| compound | system | theory | remark | result |
|---|---|---|---|---|
| acac* + H₂O* → Hacac* + OH* on Ru(101̄1) | Hacac: acetylacetone (enol), acac: acetylacetonate | optB88-vdW//rev-vdW-DF2 | not checked against measurements | reaction energy at infinite separation of the adsorbed species 0.02 eV |
| amorphous SiO₂ with a surface F coverage of 4.1 nm⁻² | etch step (*O)SiF3 + HCl(g) → *OH + SiClF3(g) (HCl breaking the last Si-O back bond; once the site has reacted with 1 HF), reacting Si initially has nearest neighbors F at 1.56, 1.57 and 1.57 Å and O at 1.61 Å and loses its bond to the one at 1.61 Å, 1.45 nm² cell | r²SCAN+rVV10 | one patch of a glass that a learned potential made; one site of one small amorphous model; the surface is metastable, as it has a lower form; charges from the smooth valence density | Bader charge of the reacting O atom at the transition state -1.54 e; Bader charge of the reacting Si atom at the transition state 3.24 e; Bader charge of the reacting Cl atom at the transition state -0.63 e; Bader charge of the reacting H atom at the transition state 0.60 e |
| gaseous Y(SH)2⁺ | singlet, cation of: bis(sulfanyl)yttrium | ωB97X-D3(BJ) | - | ZPE 0.470 eV; lowest normal-mode frequency (harmonic) 103 1/cm; ω_max (harmonic) 2731 1/cm |
| V_O in amorphous In-Ga-Zn-O (In:Ga:Zn = 5:1:3 at. ratio) | simulation cell of 168 atoms, sample ID 5 | HSE06 + transition-state theory with r²SCAN prefactors | a learned potential made the glass; not checked against measurements | log10 of the effective defect diffusivity in cm²/s at 100 °C, Fermi level at the conduction band minimum, including trapping at charge 0 -20.0; log10 of the effective defect diffusivity in cm²/s at 200 °C, Fermi level at the conduction band minimum, including trapping at charge 0 -16.0; log10 of the effective defect diffusivity in cm²/s at 300 °C, Fermi level at the conduction band minimum, including trapping at charge 0 -13.4; log10 of the effective defect diffusivity in cm²/s at 400 °C, Fermi level at the conduction band minimum, including trapping at charge 0 -11.6 |
| amorphous InGaZnO4 with 6.9 OH per nm² | surface O atom (bonded to H and 2 Zn; accepting an H bond from O, donating an H bond to S; 0.7 Å below the adsorbate-free surface's top heavy atom) beside reacted H2S (split into SH (on Zn) and H (on O)), coverage 0.86 per nm² | PBEsol ΔSCF on r²SCAN+rVV10 geometries | its lab check passed, but had no case like this; one small patch, and a learned potential made the glass; the surface is metastable, as it has a lower form; other products may be lower | binding energy Eb of the oxygen 1s level with respect to the vacuum level of the surface without adsorbates (calibrated to one measured line) 536.30 eV; ΔBE(O 1s) vs. the substrate peak 1.66 eV |
| polar orthorhombic (Pca21) HfO2 with Gd on 12.5% of the cation sites and Nb on 12.5% of the cation sites | stress-free, one quasi-random Hf24Gd4Nb4O64 cell, single domain, axis 1 the long one and 3 along the polarization as counted from fluorite | PBEsol | not checked against measurements | d33 -2.9 pm/V; d31 -4.4 pm/V; d32 -2.0 pm/V; d15 -3.8 pm/V; d24 10.3 pm/V; d33,f piezo coefficient of a clamped thin film (c-axis direction) -4.85 pm/V |
| the reaction AlH(CH3)2Cl* → AlH(CH3)Cl* + CH3* on Al/Ir-terminated IrAl(110) | - | harmonic transition-state theory on rev-vdW-DF2 | this method missed its lab check on barriers; a bond is so stretched that an adsorbate may be little more than its pieces; the barrier may be far too high, as the path may not begin at the reactant's lowest pose; no saddle, as the path falls straight to the products | lg(k_fwd/s⁻¹) at 200 °C 11.5; lg(k_fwd/s⁻¹) at 300 °C 11.8; lg(k_fwd/s⁻¹) at 400 °C 12.0; log10 kb (s⁻¹ per site, unit coverages) at 300 °C 7.2 |
| Ga-for-B substitution in a suspended h-BN monolayer | - | rev-vdW-DF2 | such values missed their lab check | E(0/1−) - E_VBM 3.52 eV; Fermi-level position of the 0/-1 charge-state transition, with the vacuum level as zero -2.45 eV |
| amorphous In-Ga mixed oxide with a molar In-to-Ga ratio of 1:5 | O atom (bonded to 1 In and 2 Ga; 2.17 Å from the defect) at an O vacancy (charge +2; the missing O was bonded to 4 Ga; nearest metals Ga at 2.2 Å, Ga at 2.2 Å, Ga at 2.5 Å, Ga at 2.7 Å and Ga at 3.5 Å) | r2SCAN | such values missed their lab check; a learned potential made the glass | ¹⁷O quadrupole coupling C_Q (eQV_zz/h) 6.50 MHz; EFG tensor asymmetry 0.35 |
| amorphous In-Ga mixed oxide with a molar In-to-Ga ratio of 3:1 | In atom (bonded to 6 O; to 5 O without the defect; 2.54 Å from the defect) at interstitial H (charge -1; as a hydroxyl; nearest metals In at 2.5 Å, In at 2.7 Å, In at 2.7 Å, In at 2.7 Å and In at 2.8 Å) | r2SCAN | not checked against measurements; a learned potential made the glass; it may ionize in a larger cell; metals trap two of the electrons, and in HSE06 such forms are almost never as stable as charge +1; without the cell's charged background, about 0.2 eV higher per unit of positive charge; with the core hole its sign may differ | In 1s XPS binding energy shift (initial-state approximation) referenced to the mean of all In sites in the defect-free film -0.17 eV; In 1s BE shift (initial state only, same atom, defective minus pristine) -0.30 eV |
| hydroxylated monoclinic ZrO₂ (1̄11) surface with a bridging OH density of 4.5 nm⁻² | reaction O-H* + Hf(NMe2)4 → O-Hf(NMe2)3* + HNMe2 (Hf(NMe2)4 = tetrakis(dimethylamido)hafnium) at a full inhibitor layer of butanethiol (bound by BuSH + OH* → C4H9S* + H2O; 3.0 per nm²), surface cell area 1.33 nm² | optB88-vdW//r²SCAN+rVV10 | not checked against measurements | apparent barrier (transition state vs. separated reactants) 0.23 eV; Ea from the adsorbed state 1.52 eV; ΔE‡ shift of the TS level by the inhibitor (inhibited − uninhibited, best site on each) 2.45 eV; adsorbed-product state energy with respect to the isolated reactants -0.71 eV; ΔE, separated reactants → separated products -0.65 eV |
| AlH(CH₃)F* on γ-TiAl(110) with Al termination | - | detailed balance with unit sticking on r²SCAN+rVV10//rev-vdW-DF2 | the same calculation in rev-vdW-DF2 missed its lab check on binding energies; the slab's lower magnetic state isn't used | log10(kd/s⁻¹) for desorption at 200 °C -4.7; log10(kd/s⁻¹) for desorption at 300 °C -0.8; log10(kd/s⁻¹) for desorption at 400 °C 1.8 |
| AlH2(CH2CHCH2) adsorbed on Al/Rh-terminated RhAl(110) | - | rev-vdW-DF2 | this method missed its lab check | chemisorption or physisorption energy (negative if bound) -3.23 eV; formation energy E_f with respect to solid aluminum and gaseous CH₄ and H₂ 0.87 eV |
| Ge(100)-(2×1) with one OH and one H on each dimer (OH all on the same side of the row) and adsorbed SiH₄ | coverage 0.78 × 10¹⁴ cm⁻², molecular state | r²SCAN+rVV10 | not checked against measurements | E_slab+ads − E_slab − E_ads,free -0.31 eV |
| amorphous Si₃N₄ surface with 4.3 NH₂ nm⁻² and 4.3 NH nm⁻² | (2,4-dimethylpentadienyl)(ethylcyclopentadienyl)ruthenium adsorbed, surface cell area 1.16 nm² | r²SCAN+rVV10 | one patch of a glass that a learned potential made; the slab has a lower form | shortest adsorbate–surface C–H distance (C of the adsorbate, H of the surface) 2.32 Å; net QTAIM (Bader) charge of the adsorbed species 0.00 e |
| Si(100)-(2×1):F with one F on each dimer atom | etch step (*Si)2(*SiF)Si• + HF(g) → (*Si)2(*SiF)SiF + H(g) (the dangling bond taking F from HF), 1.18 nm² supercell | r²SCAN+rVV10 | - | new silicon–fluorine bond length in the product 1.60 Å |
| corundum (alumina) | aluminum-site iron, M_tot = 4 μ_B at q = +1, M_tot = 5 μ_B at q = 0, metastable state at q = +1 | HSE06 | such values missed their lab check | Franck–Condon energy EFC in final charge state +1, from the ground-state geometry of initial charge state 0 1.07 eV; Huang–Rhys S of the final charge state +1 after a vertical transition at the geometry of charge state 0 15; effective phonon energy at charge +1, +1/0 configuration coordinate 58 meV; Franck–Condon energy EFC in final charge state 0, from the ground-state geometry of initial charge state +1 1.34 eV; Huang–Rhys S of the final charge state 0 after a vertical transition at the geometry of charge state +1 19; effective phonon energy at charge 0, +1/0 configuration coordinate 63 meV |
| amorphous In-Ga-Zn-O (In:Ga:Zn = 5:1:6) | H atom (neighbours Ga at 1.64 Å (which has 3 O), Zn at 1.86 Å (3 O); nearest O at 2.75 and 2.87 Å) at an O vacancy holding one H (charge +1; as H on metal; the missing O was bonded to 1 In, 1 Ga and 1 Zn; nearest metals Ga at 1.8 Å, Zn at 2.0 Å, In at 2.5 Å, Zn at 3.3 Å and In at 3.8 Å) | LAK on r²SCAN geometries | such values missed their lab check, which had only other elements; a learned potential made the glass | ²H quadrupolar coupling constant (C_Q) 0.064 MHz; EFG tensor asymmetry 0.40 |
| MoOI₂* → MoI₂* + O* on the Si-terminated Mo₃Si(110) surface | - | optB88-vdW//rev-vdW-DF2 | this method puts whole depositions too far uphill | reaction energy at infinite separation of the adsorbed species 0.24 eV |
| gas-phase bond fission of RuCl(OH) yielding Ru(OH) + Cl | - | ωB97M-V//ωB97X-D3(BJ) | not checked against measurements | ΔE_diss(0 K) 4.12 eV |
| (404̄1) TB in WC (WC type) | - | RPBE | not checked against measurements; a lower structure may exist | GB energy 3.010 J/m^2 |
| amorphous HfO₂ surface with an OH density of 6.7 nm⁻² | reaction O-H* + MoO2Cl2 → O-MoOCl2(OH)*, surface cell area 1.19 nm² | r²SCAN+rVV10 | one patch of a glass that a learned potential made | interatomic distance across the newly formed H–O bond in the relaxed product 0.96 Å; interatomic distance across the newly formed Mo–O bond in the relaxed product 1.81 Å |
| [BaCl(OH)(H₂O)₇](aq) | distorted tricapped trigonal prismatic, singlet | ωB97M-V/SMD//B3LYP-D4 with no outer waters | - | HOMO energy level (E_HOMO) -9.785 eV; lowest unoccupied MO energy (orbital may be spatially diffuse) 0.340 eV; continuum solvation free energy ΔG_solv -167.7 kJ/mol; total dipole moment 14.73 D |
| loss of CF₃ from CF₃CH₂OCF₂CHF₂ to give CHF₂CF₂OCH₂ in the gas phase | parent molecule: 1,1,2,2-tetrafluoroethyl 2,2,2-trifluoroethyl ether | B2GP-PLYP-D3(BJ)//ωB97X-D3(BJ) | not checked against measurements | ΔE_diss(0 K) 3.97 eV |